Calculated properties

At the r2SCAN+rVV10 level, a neutral cobalt vacancy defect in CoIr₂Mn in P4/mmm, No. 123 (32-atom cell, from the pure elements) shows a formation energy of 1.78 eV.
At the mBEEF level, a neutral magnesium self-interstitial in Cu₆MgO₈ in Fm3̄m, No. 225 (30-atom cell, from the pure elements) (remark: doubtful: it includes the strain energy of another functional's geometry) shows a formation energy of -1.15 eV.
At the PBEsol level, a neutral Ga-on-Zr antisite in Zr4CuGa in I422 (24-atom cell, from the pure elements) shows a formation energy of 0.16 eV.
At the PBEsol level, a neutral bromine vacancy defect (20-fold site) in Bi₃AgO₄Br₂ in Amm2, No. 38 (30-atom cell, from the pure elements) shows a formation energy of 2.93 eV.
According to LDA, a neutral zinc self-interstitial in Zn₃Co₂Sc₃ in P6̄2m, No. 189 (24-atom cell, from the pure elements) (remark: doubtful: it includes the strain energy of another functional's geometry) has a formation energy of -0.42 eV.
At the PBEsol level, a neutral silicon vacancy defect in Ta₂HfSi₂ in P4/mbm, No. 127 (40-atom cell, from the pure elements) shows a formation energy of 2.80 eV.
At the HSE06 level, a neutral In-on-Cu antisite in InCuHfSe3 in Cmcm (36-atom cell, from the pure elements) (remark: doubtful: it includes the strain energy of another functional's geometry) shows a formation energy of 2.55 eV.
According to r²SCAN, a neutral bromine vacancy defect (site 1 of 2) in TlWOBr₄ in C2/m, No. 12 (28-atom cell, from the pure elements) (remark: doubtful: it includes the strain energy of another functional's geometry) has a formation energy of 2.34 eV.
At the SevenNet-l3i5 (machine-learned potential) level, a neutral aluminum vacancy defect in AlIrRuZr in F4̄3m, No. 216 (32-atom cell, from the pure elements) shows a formation energy of 2.71 eV.
According to HSE06, a neutral Cu-on-Co antisite in Nb2Co3Cu in R-3m (24-atom cell, from the pure elements) (remark: doubtful: it includes the strain energy of another functional's geometry) has a formation energy of -0.23 eV.
At the LDA level, a neutral iridium antisite on the iron site in IrFe₃Sc₂ in R3̄m, No. 166 (24-atom cell, from the pure elements) (remark: doubtful: it includes the strain energy of another functional's geometry) shows a formation energy of -1.09 eV.
According to GAM, a neutral gallium vacancy defect (site 1 of 3) in Ga₃In₃Se₅Te in P3m1, No. 156 (48-atom cell, from the pure elements) (remark: doubtful: it includes the strain energy of another functional's geometry) has a formation energy of 1.69 eV.
At the r²SCAN level, a neutral tellurium vacancy defect (next to 2 Cd and 2 Mg) in HgCd₂MgTe₄ in Amm2, No. 38 (32-atom cell, from the pure elements) shows a formation energy of 3.16 eV.
At the PET-OMat-S+D3(BJ) (machine-learned potential) level, a neutral selenium vacancy defect in LiCsSeO₄ in F4̄3m, No. 216 (56-atom cell, from the pure elements) (remark: doubtful: the cell's symmetry or starting geometry may have kept it from a lower structure) shows a formation energy of 11.16 eV.
At the r2SCAN+SOC level, a neutral bismuth vacancy defect (site 1 of 3) in Bi₄Au₂Rh in C2/m, No. 12 (28-atom cell, from the pure elements) (remark: doubtful: it includes the strain energy of another functional's geometry) shows a formation energy of 1.27 eV.
According to PET-OMAD-S (machine-learned potential), a neutral zirconium vacancy defect (8-fold site) in CoZr₃Si₃ in C2/m, No. 12 (42-atom cell, from the pure elements) has a formation energy of 3.73 eV.